{"compound": "monoclinic zirconia", "system": "aluminum atom occupying a zirconium lattice site paired with a hydrogen interstitial defect, charge -2, C1 symmetry, local vibrational mode: the 2nd highest of 3", "method": "DFT-r2SCAN", "harmonic wavenumber [1/cm]": 1339, "ω_harm (72-site cell, 1 k-point) [1/cm]": 1344, "harmonic vibrational frequency of the deuterated defect (H → D) [1/cm]": 966, "harmonic LVM frequency with one ¹⁶O located 1.88 Å from the defect Al replaced by ¹⁸O [1/cm]": 1337}
{"compound": "In-Ga-Zn oxide (amorphous, 3:2:1 metal atomic ratio)", "system": "In atom (bonded to 5 O; 3.28 Å from the defect) at interstitial H (charge -1; as H on metal; nearest metals In at 1.9 Å, In at 1.9 Å, Zn at 2.7 Å, In at 3.2 Å and In at 3.3 Å)", "method": "DFT-r2SCAN", "remark": "not checked against measurements; a learned potential made the glass; usually not the lowest form at this charge; without the cell's charged background, about 0.2 eV higher per unit of positive charge; with the core hole its sign may differ", "initial-state In 1s core-level binding energy shift relative to the In average in the defect-free film [eV]": -0.37, "In 1s binding energy shift in the initial-state approximation, relative to the same atom without the defect [eV]": -0.13}
{"compound": "oxygen-doped wurtzite AlN (6.25% of the anion sites) with 2.08% compensating cation vacancies", "system": "(0001) film at -2% biaxial strain, Al47N45O3 cell", "method": "DFT (LDA)", "remark": "the same calculation in r2SCAN+rVV10 missed its lab check", "kt^2 [%]": 4.6}
{"compound": "wurtzite ZnO", "space_group": "P63mc", "system": "Cu on Zn's site next to interstitial H, charge +1, spin 1/2, about Cs symmetry, nucleus: Cu with 3 O at 1.84 to 1.90 Å and 1 H at 1.99 Å, part of the defect and with the most spin", "method": "DD-PBE0 on HSE06 geometries", "remark": "not checked against measurements; rough, as it's sensitive to the k-mesh", "e²Qq/h for ⁶³Cu [MHz]": 29.5}